Simulation summary

Crystal; Case; Functional; Remark; Result
Si(111)/NiSi(101) heterointerface with Ga atoms occupying Si sites; 2D concentration of 1.95×10¹⁴ atoms per cm²; HSE; "an idealized interface; the same calculation in r2SCAN failed its lab check"; "segregation energy relative to bulk silicon -1.22 eV; energy to transfer the dopant from the NiSi interior to the interface -0.39 eV; dopant energy difference (NiSi interior minus Si interior) -0.83 eV; change in the conduction-band Schottky barrier with dopant segregation (doped − undoped) 0.14 eV"
La segregated at the SiO2/Si(111) interface on the Si site, abrupt interface model; 2D concentration of 0.49×10¹⁴ atoms per cm²; r²SCAN; "an idealized interface; this method failed its lab check"; segregation energy relative to bulk silicon -3.31 eV
Bi in place of As at the interface of AlAs on GaAs(001); 0.78×10¹⁴ per cm²; r²SCAN; -; "energy to transfer the dopant from the GaAs interior to the interface 0.00 eV; energy to transfer the dopant from the AlAs interior to the interface -0.38 eV; change in the band offsets of AlAs relative to GaAs 0.00 eV"
C in place of Ge or Si at the interface of Si0.5Ge0.5 on Si(111); 0.65×10¹⁴ per cm²; r²SCAN; the alloy is an ordered stand-in; "segregation energy relative to bulk silicon -0.05 eV; energy to transfer the dopant from the Si0.5Ge0.5 interior to the interface -0.09 eV; band offset shift (Si0.5Ge0.5 − Si) -0.01 eV"
Si(001)/ScSi(010) heterointerface with Bi atoms occupying Si sites; 2D concentration of 0.42×10¹⁴ atoms per cm²; r²SCAN; "an idealized interface; this method failed its lab check"; "segregation energy relative to bulk silicon -0.64 eV; energy to transfer the dopant from the ScSi interior to the interface -0.20 eV"
tin replacing silicon at the interface between CoSi2(001) and Si(001), with half a layer of cobalt; 2D concentration of 1.69×10¹⁴ atoms per cm²; HSE; "the contact is strongly strained; an idealized interface; the same calculation in r2SCAN failed its lab check"; "segregation energy relative to bulk silicon -0.34 eV; energy to transfer the dopant from the CoSi2 interior to the interface -1.15 eV; dopant energy difference (CoSi2 interior minus Si interior) 0.81 eV"
interfacial B occupying the Si site in the C54-TiSi2(010)/Si(001) contact; 2D concentration of 0.67×10¹⁴ atoms per cm²; r²SCAN; "another sort of site lies lower; the contact is strongly strained; the reference site may not be converged; an idealized interface; this method failed its lab check"; "segregation energy relative to bulk silicon -0.91 eV; segregation energy E_seg referenced to C54-TiSi2 bulk (negative = favors interface) -1.94 eV"
Zn_Ge or Zn_Si at the Si0.5Ge0.5/Ge(001) heterointerface; 2D concentration of 0.78×10¹⁴ atoms per cm²; r²SCAN; the alloy is an ordered stand-in; "segregation energy relative to bulk germanium 0.07 eV; energy to transfer the dopant from the Si0.5Ge0.5 interior to the interface -0.31 eV"
Ti3SiC2(0001)/4H-SiC(0001) contact with N replacing C at the interface; 2D concentration of 3.05×10¹⁴ atoms per cm²; r²SCAN; "the reference site may not be converged; an idealized interface; this method failed its lab check on Si and Ge"; "E_interface − E_bulk(4H-SiC) of the dopant -2.07 eV; energy to transfer the dopant from the Ti3SiC2 interior to the interface -0.06 eV; ΔE_part (4H-SiC → Ti3SiC2) -2.01 eV"
tellurium substituted for arsenic or phosphorus at the interface between In0.5Ga0.5As and the InP(001) substrate; 2D concentration of 1.43×10¹⁴ atoms per cm²; r²SCAN; -; "energy to transfer the dopant from the InP interior to the interface -0.11 eV; energy to transfer the dopant from the In0.5Ga0.5As interior to the interface 0.09 eV; impurity transfer energy from bulk InP to bulk In0.5Ga0.5As -0.20 eV"
Pt_Ti substitutional defect at the Si(001)/C49-TiSi2(010) interface; 2D concentration of 1.69×10¹⁴ atoms per cm²; r²SCAN; "another sort of site lies lower; the contact is strongly strained; an idealized interface; this method failed its lab check"; segregation energy from bulk C49-TiSi2 -2.68 eV
S_C at the Mo(110)/4H-SiC(0001) interface; 2D concentration of 0.61×10¹⁴ atoms per cm²; r²SCAN; "the reference site may not be converged; an idealized interface; this method failed its lab check on Si and Ge"; E_interface − E_bulk(4H-SiC) of the dopant -3.50 eV